{"compound": "RuGe2", "space_group": "C2/m", "system": "uniaxially strained by +1% along [100], zero transverse strain", "method": "DFT-LDA", "density of electronic states g(E) within roughly 0.2 eV on either side of the Fermi level [states/eV per atom]": 0.235, "E_strain [meV per atom]": 1.548, "uniaxial stress (tension positive) [GPa]": 3.411}
{"compound": "Sc3HfAl2C2", "space_group": "P3m1", "method": "SevenNet-l3i5 (machine-learned potential)", "remark": "without LO-TO splitting", "ω_max(Γ) [cm^-1]": 567}
{"compound": "Mg3CdO4", "space_group": "P4/mmm", "method": "DFT (PBEsol)", "softest optical mode frequency at q = 0 (negative if unstable) [cm^-1]": 113.7}
{"compound": "SnGeSb2S5", "space_group": "R3m", "method": "r²SCAN+rVV10", "modulus of rigidity (Hill average) [GPa]": 14.71, "modulus of elasticity (Hill average) [GPa]": 37.85, "elastic modulus C11 [GPa]": 78.30, "elastic modulus C12 [GPa]": 34.01, "elastic modulus C13 [GPa]": 22.57, "elastic modulus C33 [GPa]": 21.62}
{"compound": "Cd2Be4S5Se", "space_group": "R3m", "method": "r2SCAN meta-GGA", "softest optical mode frequency at q = 0 (negative if unstable) [cm^-1]": 34.73}
{"compound": "Sr4Ir4AlGaSi2", "space_group": "I4mm", "method": "TPSS", "density of electronic states g(E) within roughly 0.4 eV on either side of the Fermi level [states/eV per atom]": 0.486}
{"compound": "La3CAs", "space_group": "Pm-3m", "system": "on the lattice of La3CSb", "method": "HSE06 hybrid DFT", "calculated bandgap [eV]": 0.0}
{"compound": "V6ZnSb", "space_group": "Pm-3", "method": "SOGGA11", "E_form [eV/atom]": -0.1}
{"compound": "Ag2CuIn", "space_group": "Pmm2", "method": "DFT (PBEsol)", "cell length a [angstrom]": 3.156, "b lattice parameter [angstrom]": 3.469, "unit-cell parameter c [angstrom]": 6.050, "mass density [g/cm3]": 9.878, "average nearest-neighbor distance ⟨dNN⟩ [angstrom]": 2.745}
{"compound": "Mg3Pt2PdGa3", "space_group": "P-62m", "method": "r2SCAN meta-GGA", "average volume per atom [A^3/atom]": 17}
{"compound": "GeTiO4", "space_group": "Cmmm", "method": "r2SCAN meta-GGA", "remark": "doubtful: two programs disagree under PBEsol", "softest optical mode frequency at q = 0 (negative if unstable) [cm^-1]": 118.7, "lattice thermal conductivity (κxx + κyy + κzz)/3 at 300 K [W/mK]": 20.30, "average lattice thermal conductivity of the isotopically pure crystal at 300 K [W/mK]": 20.64}
{"compound": "RbLuRuH6", "space_group": "F-43m", "method": "vdW-DF2", "average volume per atom [A^3/atom]": 12}
{"compound": "Sc3NiGa3Si2", "space_group": "P-62m", "method": "LAK", "E_form [eV/atom]": -0.7}
{"compound": "CaNi4O8", "space_group": "R-3m", "system": "(0001) in-plane biaxial strain of +0.5%", "method": "DFT (PBEsol)", "average volume per atom [A^3/atom]": 12}
{"compound": "Li4CuNBrCl", "space_group": "Imm2", "method": "HISS", "calculated bandgap [eV]": 2.9}
{"compound": "Co2CrTe4", "space_group": "P-42m", "method": "r²SCAN+rVV10", "remark": "not the ground state; doubtful", "average volume per atom [A^3/atom]": 25}
{"compound": "Al4BN5", "space_group": "R3m", "method": "SevenNet-0 (machine-learned potential)", "E_form [eV/atom]": -1.2}
{"compound": "Sr6InGa2Si3", "space_group": "C2", "method": "DFT (PBEsol)", "density of electronic states g(E) within roughly 0.4 eV on either side of the Fermi level [states/eV per atom]": 0.488, "modulus of rigidity (Hill average) [GPa]": 27.72, "modulus of elasticity (Hill average) [GPa]": 67.20, "largest normal-mode wavenumber at the simulation cell's Brillouin-zone center [cm^-1]": 258.4, "ΔE_mix vs. Amm2 Sr2InSi and Amm2 Sr2GaSi [meV per atom]": 3.217, "ν (Hill average)": 0.212}
{"compound": "Au7Sn", "space_group": "Fm-3m", "method": "WC", "E_form [eV/atom]": 0.0}
{"compound": "HfMoS3Te", "space_group": "P3m1", "method": "r²SCAN+rVV10", "density of electronic states g(E) within roughly 0.2 eV on either side of the Fermi level [states/eV per atom]": 0.304}
{"compound": "ZrRuCoAl", "space_group": "F-43m", "method": "vdW-DF2", "softest optical mode frequency at q = 0 (negative if unstable) [cm^-1]": 197.7}
{"compound": "TiHfZr2", "space_group": "P4/mmm", "system": "at the lattice parameters of ScHfZr2", "method": "HSE06 hybrid DFT", "calculated bandgap [eV]": 0.0}
{"compound": "NaLiSrSe2", "space_group": "P3m1", "method": "SCAN+rVV10", "average volume per atom [A^3/atom]": 25}
{"compound": "AuGaTe2", "space_group": "I-42d", "method": "HLE17", "calculated bandgap [eV]": 0.0}